When CdGeN2 (space group R3m) (+1% biaxial strain in the (0001) plane) is calculated with GGA-PBE, the electronic DOS in a window of about ±0.2 eV centered on the Fermi energy is 0.138 states/eV per atom, the strain energy is 1.594 meV/atom and the avg. in-plane stress (+ = tension) is 1.883 GPa.

When H2InFeO4 (space group Pm) is calculated with GGA-PBEsol, the maximum local spin moment is 3.747 Bohr magnetons.

We ran MS2 on Ti8CN3 (space group C222) (+3.6% biaxial strain in the (001) plane, other dimensions held) and found that its computed band gap Eg is 0.00 eV.

We ran GGA-PBEsol on WNi4 (space group I4/m) and found that its electronic DOS in a window of about ±0.2 eV centered on the Fermi energy is 0.906 states/eV per atom.